chalcopyrite silver aluminum sulfide / HSE06 hybrid DFT / calculated band gap 3.17 eV [expt.: band gap 3.13 eV (chalcopyrite)]
Ta22TlGa5SnC16 (P3m1) / r2SCAN meta-GGA / area-averaged γ of the equilibrium crystal shape (ECS) 0.84 J/m2 / area fraction of the dominant facet family in the Wulff shape 74 % / flatness of the Wulff construction 5.15 / elongation of the Wulff shape 1 / sphericity of the Wulff shape 0.59 / E_f of a 5 nm nanoparticle -0.468 eV per atom
ThZr5C5N (P21/m), (001) slab / r2SCAN meta-GGA / work function 2.25 eV
Li2TeCl6 (P-31m), (10-11) slab / r²SCAN+rVV10 / surface energy 0.21 J/m2